LDA run on Ga3AsSb2 (P3m1), point defect Ga_i^{0}, 24 atoms per supercell, pure elements as reference (remark: doubtful: it includes the strain energy of another functional's geometry) finished: formation enthalpy = 1.57 eV
PBE run on In2Ga5AlN8 (Pm), point defect v_N^{0} (site 8 of 8), 32 atoms per supercell, pure elements as reference finished: formation enthalpy = 3.44 eV
PET-OMat-S (machine-learned potential) run on WMoSe2Te2 (P3m1), point defect v_Mo^{0}, 24 atoms per supercell, pure elements as reference (remark: doubtful: it includes the strain energy of another functional's geometry) finished: formation enthalpy = 3.39 eV
MACE-MPA-0 (machine-learned potential) run on beta-Si3N4, point defect v_N^{0} (site 2 of 2), supercell of 28 atoms, under silicon-rich conditions finished: formation enthalpy = 2.74 eV
PBEsol run on Al6P5N (P31m), point defect N_P^{0} (site 1 of 2), 36 atoms per supercell, pure elements as reference (remark: doubtful: it includes the strain energy of another functional's geometry) finished: formation enthalpy = -0.52 eV
r2SCAN+D3(BJ)-ATM run on Hf3Ti3N4O6 (Amm2), neutral O vacancy (next to 4 Ti), 48-atom cell, from the pure elements (remark: doubtful: it includes the strain energy of another functional's geometry) finished: formation enthalpy = 5.42 eV
r2SCAN+rVV10 run on A15 Mo3Al (Pm-3n), point defect v_Mo^{0}, supercell of 32 atoms, under aluminum-rich conditions (remark: doubtful: it includes the strain energy of another functional's geometry) finished: formation enthalpy = 3.54 eV
MACE-MPA-0 (machine-learned potential) run on GeTiO4 (Cmmm), point defect v_O^{0} (next to 1 Ge and 2 Ti), 24 atoms per supercell, pure elements as reference finished: formation enthalpy = 4.47 eV
r2SCAN+rVV10 run on Sn9Si3O16 (C222), point defect v_O^{0} (site 5 of 6), 28 atoms per supercell, pure elements as reference (remark: doubtful: it includes the strain energy of another functional's geometry) finished: formation enthalpy = 3.91 eV
r2SCAN run on LaLuRh6B4 (P6/mmm), point defect v_Rh^{0}, 36 atoms per supercell, pure elements as reference finished: formation enthalpy = 2.78 eV
PET-OMat-S (machine-learned potential) run on YRu3AlSi (P-6m2), point defect Ru_Al^{0}, 36 atoms per supercell, pure elements as reference finished: formation enthalpy = 1.75 eV
PET-OMAD-S (machine-learned potential) run on NbSe2, point defect v_Nb^{0} in a sheet, supercell of 36 atoms, under selenium-rich conditions finished: formation enthalpy = 2.42 eV